Simulation summary

formula & system & theory & remark & result \\
\hline
loss of the cyclo-CCH₂CH₂CHCHCH₂CH₂CH ligand from Ru(cyclo-CCH₂CH₂CHCHCH₂CH₂CH)(CO)₃* to the Ru(0001) surface, leaving Ru(CO)₃* & - & harmonic transition-state theory on RPBE//rev-vdW-DF2 & a ligand is bound by another atom than usual; the saddle is mainly another motion than the bond's breaking & decadic logarithm of the forward rate coefficient in s⁻¹ at 200 °C 11.9; decadic logarithm of the forward rate coefficient in s⁻¹ at 300 °C 12.0; decadic logarithm of the forward rate coefficient in s⁻¹ at 400 °C 12.0 \\
reaction MoCp(CO)2(NO)* → Mo(cyclo[CCHCHCHCH])(CO)2(NO)* + H* on Mo(110) precovered with 1.7 (Cp) per nm² & in-plane cell area 1.75 nm² & harmonic transition-state theory on r²SCAN+rVV10//rev-vdW-DF2 & the same calculation in rev-vdW-DF2 missed its lab check on clean surfaces' barriers; an adsorbed state may be short-lived; it may split as it lands; the barrier may be too high, as the path starts above the reactants' lowest state; may be too fast, as any rise to the separated fragments isn't counted & decadic logarithm of the forward rate coefficient in s⁻¹ at 200 °C -10.6; decadic logarithm of the forward rate coefficient in s⁻¹ at 300 °C -6.5; decadic logarithm of the forward rate coefficient in s⁻¹ at 400 °C -3.7 \\
cleavage of NH₂* into NH* and H* on Ir(111) with 5.8 NH per nm² preadsorbed & in-plane cell area 1.03 nm² & harmonic transition-state theory on optB88-vdW//rev-vdW-DF2 & the same calculation in rev-vdW-DF2 missed its lab check on clean surfaces' barriers & decadic logarithm of the forward rate coefficient in s⁻¹ at 200 °C 1.8; decadic logarithm of the forward rate coefficient in s⁻¹ at 300 °C 3.8; decadic logarithm of the forward rate coefficient in s⁻¹ at 400 °C 5.3; log10 of the reverse rate constant in s⁻¹ at 300 °C, per site at unit coverages 3.0 \\
loss of one H atom from adsorbed CH₃CHCH to the Ni/Si-terminated NiSi(111) surface, leaving CH₂CHCH* and H* & - & harmonic transition-state theory on RPBE//rev-vdW-DF2 & - & decadic logarithm of the forward rate coefficient in s⁻¹ at 200 °C -3.5; decadic logarithm of the forward rate coefficient in s⁻¹ at 300 °C -0.6; decadic logarithm of the forward rate coefficient in s⁻¹ at 400 °C 1.4; log10 of the reverse rate constant in s⁻¹ at 300 °C, per site at unit coverages 0.2 \\
reaction Cu(CH3)* → Cu* + CH3* on Al-terminated θ-CuAl2(001) & - & harmonic transition-state theory on optB88-vdW//rev-vdW-DF2 & the same calculation in rev-vdW-DF2 missed its lab check on barriers; the saddle has no imaginary mode on a rigid slab & decadic logarithm of the forward rate coefficient in s⁻¹ at 200 °C 8.9; decadic logarithm of the forward rate coefficient in s⁻¹ at 300 °C 9.3; decadic logarithm of the forward rate coefficient in s⁻¹ at 400 °C 9.6 \\
the reaction Cu(cod)* + O* → Cu(cyclo[CH2CH2CHCHCH2CHCHCH])* + OH* on Cu(111) & cod: 1,5-cyclooctadiene & harmonic transition-state theory on optB88-vdW//rev-vdW-DF2 & the same calculation in rev-vdW-DF2 missed its lab check on barriers; a lower minimum lies just before the saddle & log10 k_fwd (s⁻¹ per site, unit coverages) at 200 °C 7.0; log10 k_fwd (s⁻¹ per site, unit coverages) at 300 °C 8.0; log10 k_fwd (s⁻¹ per site, unit coverages) at 400 °C 8.7 \\
CH₂OH* → HCHO* + H* on the Si-terminated NbSi₂(101̄2) surface & - & harmonic transition-state theory on r²SCAN+rVV10//rev-vdW-DF2 & the same calculation in rev-vdW-DF2 missed its lab check on barriers & decadic logarithm of the forward rate coefficient in s⁻¹ at 200 °C 5.1; decadic logarithm of the forward rate coefficient in s⁻¹ at 300 °C 6.5; decadic logarithm of the forward rate coefficient in s⁻¹ at 400 °C 7.4 \\
CH₃NC(CH₃)N* → CH₃NC(CH₂)N* + H* on the Al-terminated RuAl(100) surface & - & harmonic transition-state theory on RPBE//rev-vdW-DF2 & the program warned about an electronic state & decadic logarithm of the forward rate coefficient in s⁻¹ at 200 °C -2.8; decadic logarithm of the forward rate coefficient in s⁻¹ at 300 °C -0.3; decadic logarithm of the forward rate coefficient in s⁻¹ at 400 °C 1.6 \\
Al(CH₃CH(CH₂)CH₃)2Br(ad) → Al(CH₃CH(CH₂)CH₃)2(ad) + Br(ad) on Al₃Ti(110) (Al-terminated) & - & harmonic transition-state theory on rev-vdW-DF2 & this method missed its lab check on barriers & decadic logarithm of the forward rate coefficient in s⁻¹ at 200 °C 11.9; decadic logarithm of the forward rate coefficient in s⁻¹ at 300 °C 12.0; decadic logarithm of the forward rate coefficient in s⁻¹ at 400 °C 12.1; log10 of the reverse rate constant in s⁻¹ at 300 °C, per site at unit coverages 10.3; base-10 logarithm of the reactive sticking coefficient at 300 °C 0.0 \\
splitting of surface-bound HCHO into surface-bound CH₂ and one oxygen adatom on the (001) face of beta-Mo₂N terminated by molybdenum and nitrogen & - & harmonic transition-state theory on RPBE//rev-vdW-DF2 & - & decadic logarithm of the forward rate coefficient in s⁻¹ at 200 °C 3.4; decadic logarithm of the forward rate coefficient in s⁻¹ at 300 °C 5.1; decadic logarithm of the forward rate coefficient in s⁻¹ at 400 °C 6.4; log10 of the reverse rate constant in s⁻¹ at 300 °C, per site at unit coverages -0.1; base-10 logarithm of the reactive sticking coefficient at 300 °C -0.7 \\
formation of Al(CH₃CH(CH₂)CH₃)2Cl* and TiCl₃* from Al(CH₃CH(CH₂)CH₃)2* and TiCl₄* on the Al termination of γ-TiAl(110) & - & harmonic transition-state theory on optB88-vdW//rev-vdW-DF2 & the same calculation in rev-vdW-DF2 missed its lab check on barriers; the program warned about an electronic state; a lower minimum lies just before the saddle & log10 k_fwd (s⁻¹ per site, unit coverages) at 200 °C 8.5; log10 k_fwd (s⁻¹ per site, unit coverages) at 300 °C 9.3; log10 k_fwd (s⁻¹ per site, unit coverages) at 400 °C 9.8 \\
loss of one H atom from adsorbed CH₃CH(CH₃)NCHCHNC(CH)CH₃ to the Al/Co-terminated CoAl(110) surface, leaving CH₃CH(CH₃)NCCHNC(CH)CH₃* and H* & - & harmonic transition-state theory on RPBE//rev-vdW-DF2 & the program warned about an electronic state & decadic logarithm of the forward rate coefficient in s⁻¹ at 200 °C 6.5; decadic logarithm of the forward rate coefficient in s⁻¹ at 300 °C 7.7; decadic logarithm of the forward rate coefficient in s⁻¹ at 400 °C 8.5; log10 of the reverse rate constant in s⁻¹ at 300 °C, per site at unit coverages 2.4 \\
reaction Si2H6* + Cl* → SiH3SiH2* + HCl* on Si-terminated ZrSi2(021) (axes c < a < b) & - & harmonic transition-state theory on rev-vdW-DF2 & this method missed its lab check on barriers; a pose with a barely broken bond is lower & log10 k_fwd (s⁻¹ per site, unit coverages) at 200 °C -2.5; log10 k_fwd (s⁻¹ per site, unit coverages) at 300 °C 0.3; log10 k_fwd (s⁻¹ per site, unit coverages) at 400 °C 2.2 \\
the reaction CH2C(CH)O* → CH2C(C)O* + H* on Rh(111) & - & harmonic transition-state theory on rev-vdW-DF2 & this method missed its lab check on barriers & decadic logarithm of the forward rate coefficient in s⁻¹ at 200 °C 10.3; decadic logarithm of the forward rate coefficient in s⁻¹ at 300 °C 11.0; decadic logarithm of the forward rate coefficient in s⁻¹ at 400 °C 11.4; log10 of the reverse rate constant in s⁻¹ at 300 °C, per site at unit coverages 9.4 \\
Ta(NH₃)F* dissociation to Ta(NH₃)* + F* over ε-TaN(101̄1) with N termination & - & harmonic transition-state theory on RPBE//rev-vdW-DF2 & - & decadic logarithm of the forward rate coefficient in s⁻¹ at 200 °C 1.0; decadic logarithm of the forward rate coefficient in s⁻¹ at 300 °C 3.0; decadic logarithm of the forward rate coefficient in s⁻¹ at 400 °C 4.4; log10 of the reverse rate constant in s⁻¹ at 300 °C, per site at unit coverages 4.6 \\
SiF₃I* dissociation into SiF₂I* and F* on the Si-terminated C49-TiSi₂(021) surface (a < c < b) & - & harmonic transition-state theory on r²SCAN+rVV10//rev-vdW-DF2 & the same calculation in rev-vdW-DF2 missed its lab check on barriers; the path may rise further; only an estimate, as no saddle converged & decadic logarithm of the forward rate coefficient in s⁻¹ at 200 °C 8.7; decadic logarithm of the forward rate coefficient in s⁻¹ at 300 °C 9.2; decadic logarithm of the forward rate coefficient in s⁻¹ at 400 °C 9.6; base-10 logarithm of the reactive sticking coefficient at 300 °C -4.4 \\
loss of one H atom from adsorbed RhH(PF₃)₄ to the Al/Rh-terminated RhAl(110) surface, leaving Rh(PF₃)₄* and H* & - & harmonic transition-state theory on RPBE//rev-vdW-DF2 & further bonds break past the saddle; the reactant is unbound in this method, so this means little & decadic logarithm of the forward rate coefficient in s⁻¹ at 200 °C 4.3; decadic logarithm of the forward rate coefficient in s⁻¹ at 300 °C 5.7; decadic logarithm of the forward rate coefficient in s⁻¹ at 400 °C 6.8 \\
elementary step MoCl* → Mo* + Cl* over the silicon-terminated (101̄1) facet of hexagonal MoSi₂ & - & harmonic transition-state theory on RPBE//rev-vdW-DF2 & - & decadic logarithm of the forward rate coefficient in s⁻¹ at 200 °C -1.6; decadic logarithm of the forward rate coefficient in s⁻¹ at 300 °C 0.8; decadic logarithm of the forward rate coefficient in s⁻¹ at 400 °C 2.6; log10 of the reverse rate constant in s⁻¹ at 300 °C, per site at unit coverages 10.0 \\
the reaction cyclo[C(CH2CH3)(O)CHCHCHCH]* → (EtCp)* + O* on Ni(111) & - & harmonic transition-state theory on RPBE//rev-vdW-DF2 & - & decadic logarithm of the forward rate coefficient in s⁻¹ at 200 °C 8.9; decadic logarithm of the forward rate coefficient in s⁻¹ at 300 °C 9.7; decadic logarithm of the forward rate coefficient in s⁻¹ at 400 °C 10.2; log10 of the reverse rate constant in s⁻¹ at 300 °C, per site at unit coverages 0.3 \\
the reaction SiCl2* → SiCl* + Cl* on Si-terminated CoSi2(111) & - & harmonic transition-state theory on RPBE//rev-vdW-DF2 & - & decadic logarithm of the forward rate coefficient in s⁻¹ at 200 °C 4.8; decadic logarithm of the forward rate coefficient in s⁻¹ at 300 °C 6.2; decadic logarithm of the forward rate coefficient in s⁻¹ at 400 °C 7.2; log10 of the reverse rate constant in s⁻¹ at 300 °C, per site at unit coverages 6.0; base-10 logarithm of the reactive sticking coefficient at 300 °C 0.0 \\
ring-opening step cyclo[CCHCHCHCH]* → CHCHCHCCH* on Hf/N-terminated HfN(100) & - & harmonic transition-state theory on optB88-vdW//rev-vdW-DF2 & the same calculation in rev-vdW-DF2 missed its lab check on barriers; the program warned about an electronic state & decadic logarithm of the forward rate coefficient in s⁻¹ at 200 °C -5.8; decadic logarithm of the forward rate coefficient in s⁻¹ at 300 °C -2.5; decadic logarithm of the forward rate coefficient in s⁻¹ at 400 °C -0.2; decadic logarithm of the backward rate coefficient in s⁻¹ at 300 °C 5.2 \\
CCCC_ad → 2 C2_ad on Al/Ni-terminated NiAl(110) & - & harmonic transition-state theory on rev-vdW-DF2 & this method missed its lab check on barriers & decadic logarithm of the forward rate coefficient in s⁻¹ at 200 °C 5.9; decadic logarithm of the forward rate coefficient in s⁻¹ at 300 °C 7.0; decadic logarithm of the forward rate coefficient in s⁻¹ at 400 °C 7.8; log10 of the reverse rate constant in s⁻¹ at 300 °C, per site at unit coverages 1.6 \\
WF₆* + B* → WF₅* + BF* on W(110) & - & harmonic transition-state theory on RPBE//rev-vdW-DF2 & an adsorbed state has a lower form, perhaps behind a barrier; DFT didn't follow the whole path & log10 k_fwd (s⁻¹ per site, unit coverages) at 200 °C 4.0; log10 k_fwd (s⁻¹ per site, unit coverages) at 300 °C 5.4; log10 k_fwd (s⁻¹ per site, unit coverages) at 400 °C 6.4 \\
SiBrCl₂* → SiBrCl* + Cl* on the Si-terminated Mo₃Si(110) surface & - & harmonic transition-state theory on RPBE//rev-vdW-DF2 & - & decadic logarithm of the forward rate coefficient in s⁻¹ at 200 °C 8.3; decadic logarithm of the forward rate coefficient in s⁻¹ at 300 °C 9.1; decadic logarithm of the forward rate coefficient in s⁻¹ at 400 °C 9.7; log10 of the reverse rate constant in s⁻¹ at 300 °C, per site at unit coverages 10.4 \\
SiHCl₃(a) → SiCl₃(a) + H(a) on the Co(0001) facet & - & harmonic transition-state theory on rev-vdW-DF2 & this method missed its lab check on barriers; the path may rise further; it probably has a faster way to split; only an estimate, as no saddle converged; further bonds break past the saddle & decadic logarithm of the forward rate coefficient in s⁻¹ at 200 °C 7.7; decadic logarithm of the forward rate coefficient in s⁻¹ at 300 °C 8.4; decadic logarithm of the forward rate coefficient in s⁻¹ at 400 °C 8.9; log10 of the reverse rate constant in s⁻¹ at 300 °C, per site at unit coverages -5.0; base-10 logarithm of the reactive sticking coefficient at 300 °C -4.3 \\
reaction CHC* → CH* + C* on Al/Sc-terminated Al3Sc(111) precovered with 13.8 Al per nm² & in-plane cell area 1.16 nm² & harmonic transition-state theory on RPBE//rev-vdW-DF2 & the barrier may be too high, as the path starts above the reactants' lowest state & decadic logarithm of the forward rate coefficient in s⁻¹ at 200 °C 3.3; decadic logarithm of the forward rate coefficient in s⁻¹ at 300 °C 5.0; decadic logarithm of the forward rate coefficient in s⁻¹ at 400 °C 6.3; log10 of the reverse rate constant in s⁻¹ at 300 °C, per site at unit coverages -2.1 \\
CH₃C(CH₃)NCHC* → CH₃C(CH₂)NCHC* + H* on the Si-terminated NiSi₂(111) surface & - & harmonic transition-state theory on optB88-vdW//rev-vdW-DF2 & the same calculation in rev-vdW-DF2 missed its lab check on barriers & decadic logarithm of the forward rate coefficient in s⁻¹ at 200 °C 7.3; decadic logarithm of the forward rate coefficient in s⁻¹ at 300 °C 8.1; decadic logarithm of the forward rate coefficient in s⁻¹ at 400 °C 8.7; log10 of the reverse rate constant in s⁻¹ at 300 °C, per site at unit coverages 8.0 \\